Simulation summary

Calculations on the Ta-Mo-Ru-Pt compound TaMoRuPt in No. 47 with DFT (PBEsol) yield an E_f of -0.4 eV per atom.